Computed values

## Al3Cu2 in P-3m1, #164, freestanding [10-10]-oriented nanowire, 0.74 nm in diameter,, 21 atoms/cell, cell formula Al13Cu8, 300 K, I ∥ wire axis
PBEsol on rescaled r2SCAN geometries results
remark: not checked against measurements; partly reconstructed from the ideal cut
ballistic conductance: 2.96 G₀
ballistic conductance per cross-sectional area: 0.535 ×10¹⁵ S/m²
ratio to the bulk's ballistic conductance per area: 0.905
ratio to the bulk's conductivity (at the same constant relaxation time): 0.438

## PdSi in Pnma, free-standing 0.61 nm diameter [001] nanowire, 12 atoms per repeat, as Pd6Si6, 300 K, current along the wire
PBEsol + non-self-consistent spin-orbit coupling on rescaled r2SCAN geometries results
remark: not checked against measurements
ballistic conductance (Fermi level shifted by -0.2 eV): 1.97 G₀
ballistic conductance (Fermi level shifted by -0.1 eV): 1.15 G₀
ballistic conductance (Fermi level shifted by +0.1 eV): 1.05 G₀
ballistic conductance (Fermi level shifted by +0.2 eV): 1.01 G₀